DFT results

compound  case  method  remark  result
two-atom system of uncharged Os and Pt in free space  lowest state identified, atoms colliding head-on, vs. initial relative kinetic energy  scalar-relativistic Hartree-Fock  not checked against measurements; lacks spin-orbit coupling, which matters here  internuclear separation at closest approach for E = 1 eV 2.047 angstrom; internuclear separation at closest approach for E = 3 eV 1.941 angstrom; internuclear separation at closest approach for E = 10 eV 1.736 angstrom; internuclear separation at closest approach for E = 30 eV 1.497 angstrom; internuclear separation at closest approach for E = 100 eV 1.236 angstrom; internuclear separation at closest approach for E = 300 eV 1.009 angstrom
gas-phase reaction BiPhCl2 → BiCl2 + Ph  -  CCSD(T)//PBE0-D3(BJ)  not checked against measurements  bond dissociation enthalpy (BDE) at 298 K 251.3 kJ mol⁻¹